Crystal, Case, Method, Remark, Result
bare Ru(0001), "reaction Ru(tmm)(CO)3 → Ru(tmm)(CO)2* + CO* (Ru(tmm)(CO)3 = tricarbonyl(trimethylenemethane)ruthenium) at a full inhibitor layer of butylamine (bound by BuNH2 → C4H10N* + ½ H2; 2.5 per nm²), 1.57 nm² cell", optB88-vdW//r2SCAN+rVV10, "not checked against measurements; the inhibitors move aside, over an unknown barrier", "final-state energy with products adsorbed, relative to reactants at infinite separation -2.73 eV"
step in which adsorbed CH2CH and adsorbed O react to give adsorbed CH2C and adsorbed OH on Mo(110), -, optB88-vdW//rev-vdW-DF2, not checked against measurements, reaction energy with each species adsorbed separately 0.90 eV
a-SiO2 with an OH site density of 4.1 sites/nm², "reaction O-[C4H12NSi]* + Ta(NMe2)5 → O-Ta(NMe2)4* + [C4H12NSi]NMe2 (Ta(NMe2)5 = pentakis(dimethylamido)tantalum) at a full inhibitor layer of bis(dimethylamino)dimethylsilane (bound by SiMe2(NMe2)2 + H* → SiC4H12N* + C2H7N; 2.1 per nm²), less one molecule per cell,, in-plane cell area 1.45 nm²", ωB97M-V//r2SCAN+rVV10, not checked against measurements; one patch of a glass that a learned potential made; the reference layer relaxed to a lower form; the slab has a lower form, "final-state energy with products adsorbed, relative to reactants at infinite separation -0.23 eV; reaction energy between isolated reactants and isolated products -0.18 eV"
Rh(CF3C(O)CC(CF3)O)* → Rh* + CF3C(O)CC(CF3)O* on Rh(211), -, rev-vdW-DF2, this method puts whole depositions too far uphill, reaction energy with each species adsorbed separately 0.29 eV